DFT results

formula, space group, system, functional, result
AlAs₄In₅P₂, P4mm, uniaxially strained by +2% along [110], PBEsol, calculated band-gap energy 0.00 eV
NScSn, P6̄m2, pressurized to 10 GPa, r2SCAN, V/N 15.8 Å³/atom
Mo3SSe5, Cm, -, MACE-MPA-0+D3(BJ) (machine-learned potential), K_0 59 GPa
AgF₆InV, F4̄3m, -, PET-OMat-S (machine-learned potential), single-crystal elastic constant C11 52.84 GPa; single-crystal elastic constant C12 28.69 GPa; single-crystal elastic constant C44 -3.45 GPa
Hf4S, Pm-3m, -, WC, calculated band-gap energy 0.00 eV
Au₅In₂, Cccm, -, PBEsol, formation energy per atom -0.14 eV per atom
Be₃Cd₃SSe₅, Cm, -, HSE06, calculated band-gap energy 2.55 eV
hexaiodobenzene (C₆I₆), -, biaxially strained by -0.75% in the (001) plane, r2SCAN+D3(BJ), harmonic average of the effective mass of holes over crystal directions 1.386 m_e; strain energy 0.236 meV atom⁻¹; mean in-plane stress σ_∥ (positive = tensile) -0.211 GPa
BaF₆Ti, R3̄m, -, r2SCAN, calculated band-gap energy 5.00 eV
Mo₅V₃, Im3̄m, -, r2SCAN, formation energy per atom -0.12 eV per atom
Ga₃InN₃Sb, Cm, "+2.4% biaxial strain in (001), no Poisson relaxation", AM05, mean in-plane stress σ_∥ (positive = tensile) 2.776 GPa
COTe, R3m, -, r2SCAN+D3(BJ), V/N 27.5 Å³/atom
AsAuSr, P6̄m2, pressurized to 2 GPa, vdW-DF3-opt2, density of electronic states g(E) within roughly 0.2 eV on either side of the Fermi level 0.139 states/eV per atom
BiS₃Sb, C2/m, -, HSE06, calculated band-gap energy 0.00 eV
MoNbS₈Ti₂, Pmm2, uniaxially strained by +2% along [100], rev-vdW-DF2, V/N 18.9 Å³/atom
C₂SeTiZr₄, P6̄m2, -, HSE06, V/N 16.8 Å³/atom